We ran DFT-r2SCAN on a Ga atom (bonded to 5 O; 3.92 Å from the defect) at an O vacancy (charge 0; the missing O was bonded to 1 Ga and 2 Zn; nearest metals Ga at 1.5 Å, Zn at 1.5 Å, Zn at 2.2 Å, Ga at 3.2 Å and Ga at 3.6 Å) in amorphous-phase InGaZnO4 (remark: not checked against measurements; a learned potential made the glass; with the core hole its sign may differ) and found that its ΔEB(Ga 1s, initial state) with respect to the pristine-film Ga average is 0.23 eV and its initial-state Ga 1s core-level shift (CLS) from the same atom's binding energy in the pristine structure is 0.03 eV.